First-principles data

Task: estimate the rVV10 result for Ti2Ir2Co2CdGa in P-4m2.
Answer: atomic volume 14.6 Å^3/atom